DFT results

* otherwise pristine InP(001)-2×4 in the mixed-dimer model, reaction H* + H* → H2(g) (recombinative desorption) at the two atoms of one dimer (In-H and P-H), 2.77 nm² slab cell: transition-state theory on ωB97M-V//r2SCAN+rVV10 (remark: r2SCAN+rVV10 missed its lab check on barriers) lg(k/s⁻¹) at 400 °C 1.2, lg(k/s⁻¹) at 550 °C 3.4, lg(k/s⁻¹) at 700 °C 4.9
* Si(100)-(2×1), with one H on each dimer atom, surface Si atom (bonded to 3 Si, and to Al of the adsorbate; 0.1 Å above the adsorbate-free surface's top heavy atom) beside the adsorbed product of the step Si-H* + AlEt3 → Si-AlEt2* + C2H6, coverage 0.85 per nm²: PBEsol ΔSCF on r2SCAN+rVV10 geometries (remark: its lab check passed, but had no case like this; the product may have lower forms) Si 2p3/2 binding energy (referenced to the vacuum level of the adsorbate-free surface, calibrated to one measured line) 103.81 eV, ΔEB(Si 2p3/2) relative to the substrate line -0.18 eV
* HfO2 (monoclinic, P21/c), epitaxially strained to the (111) plane of the polar phase at -1% biaxial strain, in its own lowest-energy orientation: DFT (PBEsol) (remark: not checked against measurements; the monoclinic phase is strongly distorted) average clamped static dielectric constant 21.8, static out-of-plane κ at fixed strain, long axis ≈55° and twofold axis ≈55° from the film normal, normal within its acute angle 20.3, mean high-frequency relative permittivity 4.94, smallest principal static relative permittivity, strain-clamped 15.3, intermediate principal value of the clamped static dielectric tensor 21.3, ε_max^S (static, largest principal value) 28.8
* amorphous Al2O3 with 7.2 OH per nm², reaction O-H* + SiMe2(tBu)(NMe2) → O-SiMe2(tBu)* + HNMe2 (SiMe2(tBu)(NMe2) = (tert-butyl)(dimethylamino)dimethylsilane), 1.11 nm² cell: rev-vdW-DF2//r2SCAN+rVV10 (remark: r2SCAN+rVV10 missed its lab check on barriers; one patch of a glass that a learned potential made; the saddle may be that of another motion; the slab has a lower form) ETS − EIS, with the adsorbed state as initial state (IS) 1.21 eV, ETS − E(separated reactants) 0.22 eV
* the gas-phase dissociative ionization e⁻ + ScCl3(OH2) → ScCl2(OH2)⁺ + Cl + 2 e⁻: PBE0-D3(BJ)//ωB97X-D3(BJ) (remark: not checked against measurements) thermochemical threshold Eth(0 K) 11.43 eV
* cubic BAs [F-43m], Ge on B's site, charge +1, no free-carrier scattering, 1e20 defects/cm³: HSE06 (partly with r2SCAN force constants) + T-matrix and Boltzmann transport (remark: the same calculation in r2SCAN missed its lab check on dopants that give free carriers; from a small supercell, whose images affect the defect strongly) LTC at room temperature with the defect modelled solely by its mass difference ΔM 250 W/mK, lattice thermal conductivity at room temperature with defect scattering from force-constant changes only 309 W/mK
* W [Im-3m, cubic], chlorine interstitial at a 71° mixed dislocation with Burgers vector b = 1/2⟨111⟩, Burgers vector b = 1/2⟨111⟩, ξ = ⟨111⟩, glide on (110), linear defect density of 1 per 8.2 Å: RPBE on PBEsol geometries (remark: the same calculation in r2SCAN missed its lab check) defect–dislocation binding energy, positive for attraction 5.87 eV
* dissociation of gaseous TiCl2Br2⁺ into TiCl2Br and Br⁺: ωB97M-V//ωB97X-D3(BJ) (remark: not checked against measurements; unsure, as CCSD(T) disagrees) ΔE_diss(0 K) 4.11 eV
* Al(CH3)3 on the (0001) surface of ruthenium precovered with 5.9 CH3 species per nm², simulation cell of 1.02 nm² in the surface plane: rev-vdW-DF2 (remark: this method missed its lab check on clean surfaces; the layer rearranges into a higher form than its reference, and a lower one may exist) adsorption energy, with more negative values meaning stronger binding -1.15 eV
* 4H-SiC(0001), with one OH on each top Si atom, F atom (bonded to Hf) of intact adsorbed HfF4, coverage 1.02 per nm²: HSE06 ΔSCF on r2SCAN+rVV10 geometries (remark: its lab check passed, but had no case like this; an idealized termination) F 1s binding energy (referenced to the vacuum level of the adsorbate-free surface, calibrated to one measured line) 688.63 eV
* otherwise H-covered Si(001)-2×1, reaction SiH2CH3* → SiH* + CH4(g) (elimination from an adsorbed fragment; the group's CH3 leaves with one of its own H atoms) at the two atoms of one dimer (Ge-SiH2CH3 and Ge-H), 2.36 nm² cell: transition-state theory on RPBE//r2SCAN+rVV10 (remark: not checked against measurements) lg(k/s⁻¹) at 400 °C -6.6, lg(k/s⁻¹) at 600 °C -2.1, lg(k/s⁻¹) at 800 °C 0.8, lg(k/s⁻¹) at 1000 °C 2.8
* sulfur on W sites in the tetragonal WSi2(110) / Ti-terminated TiN(111) coincidence interface, interfacial solute density of one atom per 0.71 nm², 4:9 surface cells in coincidence at 0.2°, TiN side strained by 1.2% and 0.4%: r2SCAN meta-GGA (remark: not checked against measurements; an idealized interface, with no sites tried inside the TiN; the conductor would break within itself first) E_seg^surf for solute left on TiN after separation (reference: substitutional site in bulk WSi2, negative if bound) -7.82 eV
* HCl adsorbed at 2.3 nm⁻² on hydroxylated bixbyite In2O3(111) bearing 3.4 bridge-bonded OH per nm², reaction HCl(g) → HCl(surface, split or whole), lateral cell area of 1.78 nm²: r2SCAN+rVV10 (remark: not checked against measurements; a rebuilt layer, which a real surface needn't reach) average reaction energy from zero to this coverage -1.94 eV, mean differential reaction energy over the coverage step from 1.1 per nm² to this coverage -1.72 eV
* bare Pt(110) following chlorine adsorption, 1.1 × 10¹⁴ cm⁻² Cl added, removal of one surface atom as Pt(g), lateral cell area of 0.87 nm²: RPBE//r2SCAN+rVV10 (remark: not checked against measurements; an upper bound; its electronic state is in doubt; r2SCAN+rVV10's magnetism here may be an artefact) energy cost of removal at the easiest site found, with any ligands abstracted from the surface 4.63 eV
* the reaction TiCp(NH)* → Ti(Cp)* + NH* on N/Ti-terminated TiN(100): harmonic transition-state theory on r2SCAN+rVV10//rev-vdW-DF2 (remark: the same calculation in rev-vdW-DF2 missed its lab check on barriers; the saddle has no imaginary mode on a rigid slab) log₁₀ of the forward rate constant kf (s⁻¹) at 200 °C -13.5, log₁₀ of the forward rate constant kf (s⁻¹) at 300 °C -8.9, log₁₀ of the forward rate constant kf (s⁻¹) at 400 °C -5.6, log₁₀(k_−1/s⁻¹), reverse step, per site with θ = 1 for each reacting adsorbate, T = 300 °C 9.8
* a-Si3N4 with 4.3 NH2/nm² and 4.3 NH/nm², SnCl4 adsorbed, lateral cell area: 1.16 nm²: HSE06-D3(BJ)//r2SCAN+rVV10 (remark: not checked against measurements; one patch of a glass that a learned potential made; the slab has a lower form) adsorption energy for molecular (undissociated) adsorption, negative if favorable -1.71 eV
* CHC(O)CF(O)O* on Cu(111): rev-vdW-DF2 total net Bader charge summed over the adsorbate atoms -1.66 e, change in work function due to adsorption of one adsorbate per 0.9 nm² 1.28 eV, ω_max of the adsorbate (harmonic) 2916 cm^-1
* intermetallic Al5W [P6322, hexagonal]: r2SCAN+SOC (remark: not checked against measurements) squared Drude plasma frequency (ħω_p)² along a 17.7 eV², (ħω_p,c)² 12.7 eV²
* otherwise bare Ge(001)-(2×1) strained −1.5% in plane, reaction Cl* + H* → HCl(g) (recombinative desorption) at the two atoms of one dimer (Ge-Cl and Ge-H), 2.48 nm² slab cell: rev-vdW-DF2//r2SCAN+rVV10 (remark: not checked against measurements) ΔE_rxn (separated products) 1.56 eV, reaction energy to the adsorbed products, before desorption 1.32 eV, energy cost of desorbing the gaseous product from the surface 0.25 eV
* the gas-phase ion-pair formation e⁻ + RuOI2 → RuI2⁺ + O⁻ + e⁻: ωB97M-V//ωB97X-D3(BJ) (remark: not checked against measurements; a ground state's spin is unsure) thermochemical threshold Eth(0 K) 11.79 eV
* titanium silicide (TiSi2) [Cmcm, orthorhombic], Al-for-Si substitution, Si 4c site with nearest-neighbor Si at 2.51 Å: r2SCAN + defect scattering theory (remark: not checked against measurements) average residual resistivity per at.% over crystal directions, dilute limit 4.12 μΩ cm per at.%, a-axis residual resistivity per atomic percent in the dilute limit 1.83 μΩ cm per at.%, dilute-limit defect resistivity per at.% for current along b 8.93 μΩ cm per at.%, out-of-plane (c-axis) residual resistivity per at.%, dilute limit 1.58 μΩ cm per at.%
* zirconium cobalt boride (ZrCo3B2) [P6/mmm, hexagonal]: TASK (remark: not checked against measurements; the lattice has imaginary phonons at 295 K in one or more functionals) Fermi surface area (both spin channels included) 26.9 Å⁻², average carrier speed at the Fermi level 5.03 ×10⁵ m/s, Fermi-level DOS per atom 0.451 states/(eV atom)
* SiCl4 adsorbed on fluorinated anatase TiO2(001), with 4.7 terminal F per nm², molecularly adsorbed at 0.78 per nm²: r2SCAN+rVV10 (remark: the real surface's reconstruction is left out) shortest adsorbate–surface Cl–Ti distance 2.42 angstrom, shortest adsorbate–surface Si–O distance 1.66 angstrom, largest change in Si–Cl bond distance upon adsorption 0.269 angstrom
* amorphous Ga2O3, Ga atom (bonded to 4 O; to 5 O without the defect; 2.48 Å from the defect) at an O vacancy (charge 0; the missing O was bonded to 3 Ga; nearest metals Ga at 1.5 Å, Ga at 1.6 Å, Ga at 2.5 Å, Ga at 3.3 Å and Ga at 3.3 Å): r2SCAN meta-GGA (remark: such values missed their lab check; a learned potential made the glass; the sign means little, as η is near 1) ⁷¹Ga NMR quadrupolar coupling parameter C_Q -17.9 MHz, asymmetry parameter of the nuclear quadrupole interaction 0.93
* zinc indium gallium oxide (ZnInGaO4) [R3m, rhombohedral], modeled as an ordered crystal: DFT (PBEsol) lattice parameter a 3.317 angstrom, cell parameter along the c axis 25.791 angstrom
* cubic-phase TaN (100) surface, bare before adsorption, with 5.2 × 10¹⁴ Cl atoms/cm² adsorbed, reaction 1/2 Cl2(g) → Cl(surface), lateral cell area of 0.77 nm²: r2SCAN+rVV10 (remark: not checked against measurements; r2SCAN+rVV10's magnetism here may be an artefact; the starting surface has a lower form) average reaction energy from zero to this coverage -3.01 eV, mean differential reaction energy over the coverage step from 2.6 per nm² to this coverage -2.94 eV
* amorphous Ga-Zn mixed oxide with a molar Ga-to-Zn ratio of 1:5, Zn atom (bonded to 4 O; 2.99 Å from the defect) at interstitial H (charge +1; as a hydroxyl; nearest metals Zn at 2.6 Å, Zn at 2.7 Å, Zn at 2.8 Å, Zn at 3.0 Å and Zn at 3.0 Å): LAK on r2SCAN geometries (remark: such values missed their lab check; a learned potential made the glass; includes a lasting rearrangement of the glass) nuclear quadrupole coupling constant C_Q of ⁶⁷Zn -20.0 MHz
* TiCl4/wurtzite ZnO(10-10) adsorption system, fluorinated surface with 11.9 fluorine atoms/nm², molecularly adsorbed at 0.75 per nm²: HSE06-D3//r2SCAN+rVV10 (remark: not checked against measurements; partly dissociated, with a bond stretched by over 18%; the surface is metastable, as it has a lower form; at best metastable, as a reacted form is lower in r2SCAN+rVV10; a bond of the surface opens) Ead (negative values indicate attraction to the surface) -1.63 eV
* neutral Pd atom interacting with a neutral Ta atom in vacuum, lowest state found, referenced to the free atoms: scalar-relativistic Hartree-Fock (remark: not checked against measurements) interaction energy ΔE_int at 0.4 Å 7577.5 eV, interaction energy ΔE_int at 0.45 Å 5245.5 eV, interaction energy ΔE_int at 0.5 Å 3690.2 eV, interaction energy ΔE_int at 0.6 Å 1973.4 eV, interaction energy ΔE_int at 0.7 Å 1124.7 eV, interaction energy ΔE_int at 0.8 Å 654.5 eV
* perovskite SrHfO3 with 1 Y and 1 Ta both substituting for Hf per 8 formula units, lowest-energy configuration found, zero stress, space group P-1, pseudocubic axes with a ≤ b ≤ c: PBEsol on r2SCAN+rVV10 geometries (remark: not checked against measurements) mean Born effective charge Z*aa of Ta 6.98 e, average Ta Born charge Z* parallel to b 6.93 e, average dynamical effective charge of tantalum in the c direction 6.66 e, mean Born effective charge Z*aa of Y 4.32 e, average Y Born charge Z* parallel to b 4.39 e, average dynamical effective charge of yttrium in the c direction 4.39 e
* gas-phase reaction FeCp2 + NH3 → FeCp(NH2) + CpH: transition-state theory on CCSD(T)//PBE0-D3(BJ) (remark: not checked against measurements; a large T1 diagnostic; the products need a change of spin; the barrier from the reactants' complex may be much higher) decadic logarithm of the rate per molecule (s⁻¹) at T = 200 °C with 100 Pa of the co-reactant -26.8, decadic logarithm of the rate per molecule (s⁻¹) at T = 300 °C with 100 Pa of the co-reactant -21.4, decadic logarithm of the rate per molecule (s⁻¹) at T = 400 °C with 100 Pa of the co-reactant -17.6
* an isolated pair of neutral K and In atoms, lowest electronic state found, relative to the separate atoms: scalar-relativistic r2SCAN (remark: not checked against measurements) interaction energy ΔE_int at 0.25 Å 9686.2 eV, interaction energy ΔE_int at 0.3 Å 6454.4 eV, interaction energy ΔE_int at 0.35 Å 4355.7 eV, interaction energy ΔE_int at 0.4 Å 3057.5 eV, interaction energy ΔE_int at 0.45 Å 2219.1 eV, interaction energy ΔE_int at 0.5 Å 1655.2 eV